{"compound": "m-HfO2 (111) slab in vacuum (P21/c, 5 cation layers)", "system": "HCl adsorbed on both faces, 3 per 49 Å² on each", "method": "r²SCAN+rVV10", "remark": "not checked against measurements", "mean bond length of Cl bound to 1 cation (at the surface) [Å]": 2.47, "mean Bader charge of Cl bound to 1 cation (at the surface) [e]": -0.66, "mean bond length of O bound to 3 cations (at the surface) [Å]": 2.08, "mean Bader charge of O bound to 3 cations (at the surface) [e]": -1.29, "mean bond length of O bound to 4 cations (at the surface) [Å]": 2.19, "mean Bader charge of O bound to 4 cations (at the surface) [e]": -1.34}